{"formula": "Σ19 (532)[-111] symmetric tilt grain boundary in fcc Rh", "xc": "DFT (r2SCAN)", "nearest-neighbour Rh–Rh spacing (minimum) [Å]": 2.48}